With PBE, we obtain for gamma-Si3N4 (Fd-3m) a mean electronic relative permittivity of 5.244, a long-wavelength refractive index (mean over directions) of 2.290 and a birefringence (extraordinary less ordinary index) of 0.000. Experimentally, Si3N4 (amorphous) has an electronic permittivity of 4.2. Experimentally, Si3N4 (phase not stated) has a refractive index of 2.1 (crystalline).
Calculations on ScInN2 (P4/nmm) with PBE (remark: doubtful) yield a mean electronic relative permittivity of 10.05 and a long-wavelength refractive index (mean over directions) of 3.170.